DFT results

When Zr3Pd4As4 in I-42m is calculated with DFT-PBEsol, the hole eff. mass (directional harmonic avg.) is 0.364 m_0.
We ran DFT-PBEsol on KAg3CdC6N6 in P312 and found that its hole eff. mass (directional harmonic avg.) is 0.798 m_0.
When C6F4I2 in P21/c is calculated with optB88-vdW, the hole eff. mass (directional harmonic avg.) is 1.893 m_0.
We ran mBEEF on LaAlTa2O8 in I-4 and found that its hole eff. mass (directional harmonic avg.) is 1.649 m_0.